- gas-phase oxidative addition Rh(EtCp) + SiHCl3 → RhH(SiCl3)(EtCp): r2SCAN-D4//ωB97X-D3(BJ) (remark: the same calculation in ωB97M-V missed its lab check on transition metals' reaction enthalpies; an atom bridges the metal and another atom in the product) ΔH_r(T = 298 K) -260.9 kJ/mol
- C₂H₅* → CH₃CH* + H* on Si-terminated HfSi(210) (b < c < a): harmonic transition-state theory on r2SCAN+rVV10//rev-vdW-DF2 (remark: the same calculation in rev-vdW-DF2 missed its lab check on barriers) 200 °C forward rate constant, log10(k/s⁻¹) 6.8, 300 °C forward rate constant, log10(k/s⁻¹) 7.8, 400 °C forward rate constant, log10(k/s⁻¹) 8.5, log10 of the reverse reaction rate per site in s⁻¹ at unit coverages and 300 °C 3.6